ωB97X-D3(BJ) run on intermediate in the addition VOCl₃(g) + BCl₃(g) → V(BCl₂O)Cl₄(g), singlet, with both the old and the new bonds finished: d(B–Cl) for the bond broken by the reaction = 2.02 Å, MBO(B–Cl) for the bond broken during the reaction = 0.67, V–Cl separation for the bond created by the reaction = 2.38 Å, Mayer bond order of the V–Cl bond formed in the reaction = 0.76, B–O separation for the bond created by the reaction = 1.47 Å, Mayer bond order of the B–O bond formed in the reaction = 0.86